Simulation summary

We ran GGA-PBE on FeSnSe2 (space group P21/m, monoclinic) and found that its density is 4.96 g/cm³, its energy above competing phases is 46 meV/atom, its cohesive energy is 3.66 eV/atom and its states at Fermi level is 0.26 per eV per atom.
When Mg3Cd5B4 (space group P-6m2, hexagonal) is calculated with r²SCAN, the formation energy is -0.09 eV/atom.
We ran r²SCAN on NbMoO4 (space group I41md) and found that its volume is 11.8 Å³/atom.
When Ag2ZrGe2O7 (space group P-1, triclinic) is calculated with r²SCAN, the density is 5.67 g/cm³ and the cohesive energy is 5.11 eV/atom.
We ran a fit to the RPA's screening (on r2SCAN's bands) on HgCdS2 (space group I-42d, tetragonal) and found that its inverse range of the screening is 1.21 Å⁻¹.
We ran r²SCAN on HfRhPd2 (space group P4/mmm, tetragonal) and found that its shear modulus is 96 GPa and its Young's modulus is 251 GPa.
When Cs2NaLaF6 (space group Fm-3m, cubic) is calculated with GGA-PBE, the volume is 21.0 Å³/atom.
When LiNi2RhO4 (space group Cmmm) is calculated with r2SCAN+U, the largest atomic moment is 1.66 μB, the magnetisation is 0.00 T and the lead of parallel spins over the best other order is -109 meV per magnetic atom.
When Sc3Ni2Cu5Zn4 (space group R-3m) is calculated with r²SCAN, the bulk modulus is 117 GPa.
When NaZnN (space group Cmme, orthorhombic) is calculated with r2SCANh, the magnetic moment is 0.00 μB/atom.
When YNi2Al5 (space group Immm) is calculated with r²SCAN, the magnetic moment is 0.00 μB/atom.
We ran HSE on Ne2MoS2 (space group P-3m1, trigonal) and found that its computed least direct gap is 2.12 eV.
When KCrTi2O6 (space group C2/m, monoclinic) is calculated with r2SCAN+U, the computed band gap is 2.33 eV.
When Nd3Pt7Sb4 (space group C2/m) is calculated with r²SCAN, the density is 12.96 g/cm³, the energy above competing phases is 20 meV/atom and the states at Fermi level is 0.45 per eV per atom.
We ran r2SCAN+rVV10 on CrRuSb4 (space group P2/m) and found that its volume is 22.1 Å³/atom.
Experiment gives Fe2O3 (γ, Fd-3m) a saturation moment per atom of 0.48 μB (per Fe8/3O4 formula unit). When Fe2O3 (space group Cmc21, orthorhombic) is calculated with r2SCAN+U+rVV10, the magnetic moment is 0.00 μB/atom.